First-principles data

According to r2SCAN+U, V<sub>2</sub>(SO<sub>4</sub>)<sub>3</sub> (vanadium(III) sulfate) (C2/c) (300 K) has a median phonon mean free path for heat conduction of 21 nm and a median lifetime of heat-carrying phonons of 5.7 ps.